Simulation summary

N12 predicts that Nb3CN2 (P-62m) (remark: doubtful: it includes the strain energy of another functional's geometry) has a formation energy of -0.84 eV/atom. r2SCAN predicts that a (010)-oriented PdGa3Sn surface (#11) (slab thickness = 5.8 Å) has a surface energy of 0.70 J/m2. PBEsol predicts that CsRbBi2O5 (#1) has a mean electronic relative permittivity of 4.774 and a long-wavelength refractive index (mean over directions) of 2.185. WC predicts that a (110)-oriented CoAgCu4 surface (#99) (slab thickness = 7.3 Å) has a density of states within about 0.2 eV of the Fermi level of 0.652 states/eV per atom and a largest spin moment on one atom of 1.817 μB.